When hydrogen interstitial close to the amorphous HfO$_2$/amorphous InGaZnO$_4$ interface (site in a-HfO$_2$ at 1.3 Å from interface no. 1, bound to 1 O in the +1 state and to 2 Hf in the -1 state) is calculated with HSE (remark: one site in one model), the total spin magnetisation in charge state +1 is 0.00 μB, the closest-neighbor bond length of the H atom, to O, charge state +1 is 0.975 Å and the IAO partial charge on H (charge state +1) is 0.38 e.
When an adlayer of atomic F on Mo/Si-terminated tetragonal MoSi2(110) (1.25 nm² cell) is calculated with rev-vdW-DF2 (remark: at best metastable in rev-vdW-DF2), the work function at an adsorbate density of 16.8 nm⁻² is 7.87 eV and the mean atoms-in-molecules (Bader) net charge per adsorbate at 16.8 per square nanometre is -0.72 e.
When Zr$_2$Zn [No. 139] is calculated with RPBE//rev-vdW-DF2 (remark: not checked against measurements; has imaginary modes), the enthalpy of formation is -0.2 eV per atom.
When an N atom (bonded to 1 Al at 1.91 Å and 3 Ga at 1.95 Å; 5.1 Å from the defect's centre; 4.2 Å into the Al0.25Ga0.75N from the interface at the N face (000-1) of GaN) at an N vacancy (charge +1; 0.9 Å into the GaN from the interface at the N face (000-1) of GaN) in a stack of Al$_{0.25}$Ga$_{0.75}$N grown pseudomorphically on GaN(0001) is calculated with HSE (remark: one small model of the interface; the alloy is an ordered stand-in), the q_N (IAO, ground state) is -0.91 e.
We ran HSE06 (partly with r2SCAN force constants) + T-matrix and Boltzmann transport on K incorporated on the Mg sublattice (K$_{\mathrm{Mg}}$) in rock-salt MgO (1E20 defects/cc, defect charge -1, free-carrier scattering off) (remark: the same calculation in r2SCAN missed its lab check on dopants that give free carriers; the defect's scattering is probably a little low) and found that its κ$_{lat}$ at room temperature with the defect modeled as a pure force-constant perturbation is 45.0 W/(m·K).
We ran ωB97M-V//ωB97X-D3(BJ) on the gas-phase ion-pair formation e⁻ + AlMe2(dmp) → AlMe2⁻ + dmp⁺ (rearranged) + e⁻ (dmp: 3-dimethylaminopropyl) (remark: not checked against measurements) and found that its thermochemical threshold E$_{th}$(0 K) is 8.50 eV.
We ran HISS on hydrogen interstitial close to the amorphous Al$_2$O$_3$/amorphous SiO$_2$ interface (site in a-Al$_2$O$_3$ at 2.1 Å from interface no. 1, bound to 1 O in the +1 state and to 2 Al in the -1 state, Fermi energy at the a-Al$_2$O$_3$ valence band edge, vs. H$_2$ molecules) (remark: one site in one model; its depth differs with its charge; not checked against measurements) and found that its formation energy, charge state +1 is -3.07 eV and its formation energy, charge state -1 is 5.18 eV.
We ran r²SCAN on Zr on Al's site at the top of the slip by 1/6[11-2] on (111) in Al [No. 225] and found that its d$_{min}$(Zr–X) at the site nearest the fault plane, X = any neighboring atom is 2.811 Å, its shortest interatomic distance to Zr at a site far from the fault is 2.865 Å and its ΔV$_{rel}$ at a site remote from the fault plane is 9.2 Å³.
We ran DD-RSH-CAM on Pd at an interstitial site (Pd$_{\mathrm{i}}$) in α-Si$_3$N$_4$ and found that its nearest-neighbour Pd–N distance, charge state +2 is 2.32 Å, its nearest-neighbour Pd–N distance, charge state +1 is 2.23 Å, its nearest-neighbour Pd–N distance, charge state 0 is 2.32 Å, its nearest-neighbour Pd–Si distance, charge state -2 is 2.34 Å and its nearest-neighbour Pd–Si distance, charge state -4 is 2.35 Å.
We ran harmonic transition-state theory on r2SCAN+rVV10//rev-vdW-DF2 on CH$_3$I* → CH$_3$* + I* on the N-terminated ε-TaN(10$\bar{1}$1) surface (remark: the same calculation in rev-vdW-DF2 missed its lab check on barriers) and found that its log10 k$_f$(200 °C) in s⁻¹ is 7.7, its log10 k$_f$(300 °C) in s⁻¹ is 8.6, its log10 k$_f$(400 °C) in s⁻¹ is 9.2, its log10 of the reverse reaction rate per site in s⁻¹ at unit coverages and 300 °C is -12.5 and its log10 of the reaction probability per gas-surface collision at 300 °C is 0.0.
We ran transition-state theory on rev-vdW-DF2//r2SCAN+rVV10 on the reaction SiH2Cl2(g) → SiH2Cl* + Cl* (dissociative adsorption) at the two atoms of the upper terrace's last dimer (bare Si and bare Si) on otherwise H-covered Si(001)-2×1 with rebonded SB steps (4.73 nm² cell) (remark: r2SCAN+rVV10 missed its lab check on barriers) and found that its log10 of the reaction rate per free site in s⁻¹ from the gas at 1 Torr and 400 °C is 2.3, its log10 of the reaction rate per free site in s⁻¹ from the gas at 1 Torr and 600 °C is 2.1, its log10 of the reaction rate per free site in s⁻¹ from the gas at 1 Torr and 800 °C is 2.0, its log10 of the reaction rate per free site in s⁻¹ from the gas at 1 Torr and 1000 °C is 2.0, its log10 k$_{ads}$→TS (k in s⁻¹) at 400 °C is 10.9 and its log10 k$_{ads}$→TS (k in s⁻¹) at 600 °C is 11.1.
We ran r2SCAN+rVV10 on Zr(NMe2)4 adsorbed on hydroxylated monoclinic HfO2(-111), with 2.3 terminal OH, 2.3 bridging OH and 2.3 H2O per nm² (coverage 0.76 per nm², reacted: ZrC8H26N4 (with H2 from the surface, on O)) (remark: not checked against measurements; other products may be lower) and found that its reactive adsorption energy from the gas (negative if exothermic) is -2.08 eV.
We ran r²SCAN on interstitial H near the interface of HfO2 on In-terminated InP(001) (0.1 Å into the amorphous HfO2 from interface 2, the lower cation-terminated (001) face of InP against HfO2, bonded to 1 O at charge +1, bonded to 1 O at charge -1) (remark: one site in one model; one charge is only metastable; the H stays a proton, with its electrons on the stack's own atoms; the same calculation in HSE06 missed its lab check) and found that its Fermi level position above the InP VBM where the stable charge state changes between +1 and 0 is 1.52 eV.
When TiCl4 adsorbed on chlorinated α-Al2O3(0001), with 5.1 terminal Cl and 5.1 bridging OH per nm² (molecular adsorption, coverage 0.73 nm⁻²) is calculated with r2SCAN+rVV10, the sum of the net atomic Bader charges over the adsorbate is 0.00 e and the E$_{vac}$(after adsorption) − E$_{vac}$(before adsorption) is 0.00 eV.
We ran LAK on r2SCAN geometries on an O atom (bonded to 2 In and 1 Ga; 2.67 Å from the defect) at an O vacancy holding one H (charge -1; as H on metal; the missing O was bonded to 1 In, 1 Ga and 2 Zn; nearest metals Ga at 1.9 Å, Zn at 2.0 Å, In at 2.2 Å, Zn at 2.7 Å and Ga at 3.5 Å) in low-density a-InGaZnO$_4$ model with ρ = 5.53 g·cm⁻³ (remark: such values missed their lab check; a learned potential made the glass; it may ionize in a larger cell; metals trap two of the electrons, and in HSE06 such forms are almost never as stable as charge +1) and found that its NQCC C_Q for ¹⁷O is 4.07 MHz.
When tetragonal (P42/nmc) Hf0.5Zr0.5O2 with Mg on 3.12% of the cation sites and compensating vacancies on 1.56% of the O sites (clamped to the polar phase's (111) plane at -3% biaxial strain, in its own lowest orientation, one quasi-random Zr16Hf15MgO63 cell) is calculated with HSE06 on r2SCAN+rVV10 geometries (remark: not checked against measurements; the tetragonal cell is distorted, and is tetragonal only on average), the highest occupied level relative to that of the polar Pca2_1 film, aligned at the anions is -0.05 eV and the conduction-band offset relative to the polar Pca21 film (anion-aligned) is 0.01 eV.
We ran a mean-field microkinetic model on optB88-vdW//rev-vdW-DF2 (worse than guessing on published processes) on thermally activated (plasma-free) ALD of NiSi on NiSi(111) exposing both Ni and Si, half-cycles in the order Ni(CH$_2$CHCH$_2$)$_2$, Si$_2$H$_6$ (doses: 10 Pa for 2 s then 100 Pa for 10 s, with 5 s purges) (remark: this model missed its lab check; growth from the precursor alone may be false; the model has no sink for the precursor's carbon, so any that stays limits growth; no growth of NiSi, with solid C favoured; that may be false, as this functional puts deposition too far uphill; not yet steady) and found that its net growth per cycle of nickel at a deposition temperature of 100 °C is 0.00 atoms/nm², its net growth per cycle of silicon at a deposition temperature of 100 °C is 0.028 atoms/nm², its net growth per cycle of nickel at a deposition temperature of 200 °C is 0.026 atoms/nm² and its net growth per cycle of silicon at a deposition temperature of 200 °C is 0.059 atoms/nm².
When an isolated Cl⁰–V⁰ atom pair (spin treatment: unrestricted, state: lowest found) is calculated with scalar-relativistic CCSD(T) (remark: unlike r2SCAN's), the net unpaired electron count at an internuclear distance of 1.1 Å is 4, the net unpaired electron count at an internuclear distance of 1.2 Å is 2, the net unpaired electron count at an internuclear distance of 1.3 Å is 2 and the net unpaired electron count at an internuclear distance of 1.4 Å is 2.
We ran rev-vdW-DF2 on dissociation of adsorbed SiH$_2$Br$_2$ into SiH$_2$Br* and Br* on Si-terminated t-WSi$_2$(112) (tetragonal) (remark: this method missed its lab check) and found that its activation energy from the adsorbed reactant is 0.17 eV and its E$_{TS}$ relative to the gas-phase reactant is -0.30 eV.
We ran HSE06 on r2SCAN geometries on 4H-SiC (P63mc) doped with gallium to 3.0×10²¹ cm⁻³ (6.25% of the silicon sites) (charge-neutral periodic doping, hexagonal site bonded to 4 carbon atoms, cell fixed to the undoped r2SCAN lattice, dopant site symmetry 3m, no spin-orbit interaction) (remark: not checked against measurements; another form is close in energy, and other methods may prefer it; its carriers are neither clearly free nor bound; the valence band edge is ill-defined) and found that its ΔE on doping, lowest split VBM level (minority spin) is -0.262 eV, its lowest E$_v$ sublevel spectral weight (minority spin) is 47 %, its energy shift on doping of the second-lowest component of the split valence band maximum in the minority-spin channel is 0.787 eV and its spectral weight of the second-lowest-energy component of the split valence band maximum in the minority-spin channel is 49 %.
When the reaction Si-N + NH3 → Si-NH2 + H-N of one molecule with one Si-N bond in silicon-rich hydrogenated amorphous silicon nitride (SiN:H) with 13% H (modelled as Si52N56H16) (at one 1.78 Å bond picked for a low transition state, with the attacked Si bonded to 3 N and 1 Si, and the leaving N to 3 Si at angles of 103° and 113° to the bond) is calculated with r2SCAN+rVV10 (remark: this method missed its lab check on reaction energies; the glass is a bond-switching model), the Δ$_r$G at 25 °C and gas partial pressures of 1 bar each is 0.26 eV, the Δ$_r$G at 400 °C and gas partial pressures of 1 bar each is 0.88 eV and the Δ$_r$G at 900 °C and gas partial pressures of 1 bar each is 1.64 eV.
We ran r2SCAN+rVV10 on the reaction O-H* + Ru(EtCp)2 → O-Ru(EtCp)* + EtCpH (Ru(EtCp)2 = bis(ethylcyclopentadienyl)ruthenium) at a full inhibitor layer of butyltrihydroxysilane (bound by Si(nBu)(OH)3 + H* → SiC4H11O2* + H2O; 2.8 per nm²), less one molecule per cell, on a-SiO$_2$ with an OH site density of 4.1 sites/nm² (cell footprint 1.45 nm²) (remark: not checked against measurements; an unconfirmed saddle; one patch of a glass that a learned potential made; the slab has a lower form) and found that its apparent activation energy relative to the separated reactants is 1.09 eV and its activation barrier from the adsorbed state is 2.13 eV.
When nitrogen substituted on the oxygen site at the 180° domain wall on (010) in ferroelectric Pca2_1 HfO$_2$ (with the tetragonal pattern kept and the polar layers in register, at -1% biaxial strain across the polar axis, charge -1, defect at (0.25, 0.75, 0.25) of the non-polar parent's cell, 3-fold O site, one defect per 53 Å² of wall) is calculated with HSE06 on r2SCAN+rVV10 geometries (remark: not checked against measurements; uncorrected for its images' field, which can attract the wall), the magnitude of ΔE between the domains on either side of the wall is 0.001 eV.
We ran HSE06 band edges on the r2SCAN+rVV10 line-up on a shorted metal-ferroelectric-metal structure of Pca2_1 ZrO$_2$(001) with Ta-terminated TaC(111) as top and bottom electrodes (thickness: 8 cation planes, electrodes: TaC (B1) strained to the film, model: abrupt single-domain, P reference: cubic fluorite) (remark: this method missed its lab check) and found that its conduction-band offset from the electrode Fermi level (P away from the interface) is 1.35 eV, its electron barrier height for polarization directed toward the interface is 1.92 eV, its hole injection barrier at the electrode from which the polarization points away is 4.22 eV and its p-type SBH (polarization into the interface) is 3.64 eV.